Calculated properties

At the DFT-HSE06 level, Sb6Y5Zr (space group C2/m, monoclinic) shows a DOS within ~0.4 eV of EF of 0.236 states/eV per atom.